{"compound": "Si: silicon with 2 Pd and 1 H added, in charge state +1, structure 4565ec", "method": "PBEsol", "E_rel (start = 0) [eV]": -0.42}